Calculations on V_N× (next to 2 Al, 1 Ga and 1 In) in InGa2Al5N8 in P-4m2 (supercell size: 32 atoms) with MGGAC yield a M_tot per cell of 1.005 μ_B and a highest spin magnetic moment among all atomic sites of 0.123 μ_B.

With PBEsol+SOC, we obtain for P_Se in MgZn2SSe2 in I-4m2 (sublattice concentration 1/10) a M_tot per cell of 0.997 μ_B, a highest spin magnetic moment among all atomic sites of 0.265 μ_B and a maximum on-site orbital magnetic moment (absolute value) of 0.004 μ_B.